DFT results

- amorphous LaAlO3, reaction Al-O + CH3OH → Al-OCH3 + H-O of one molecule with one Al-O bond, at one 1.72 Å bond picked for a low transition state, with the attacked Al bonded to 4 O, and the leaving O to 1 Al and 2 La at angles of 103° and 143° to the bond, in the product: r²SCAN+rVV10 (remark: a learned potential made the glass; other bonds change too; the attacked bond doesn't fully break) Bader charge of the attacked Al 2.50 e, Bader charge of the leaving O -1.40 e, Bader charge of the molecule's O -1.33 e, Bader charge of the transferred H 0.60 e
- non-crystalline Zr2Al2O7, reaction Al-O + HCl → Al-Cl + H-O of one molecule with one Al-O bond, final state, representative 1.83 Å Al–O bond, attacked Al with 4 O neighbours, leaving O with 3 Al + 1 Zr neighbours at 92°, 101°, 110° to the bond: r²SCAN+rVV10 (remark: a learned potential made the glass; other bonds change too; the molecule falls apart with no barrier; the attacked bond doesn't fully break) Bader charge of the attacked Al 2.48 e, Bader charge of the leaving O -1.49 e, Bader charge of the molecule's Cl -0.73 e, Bader charge of the transferred H 0.65 e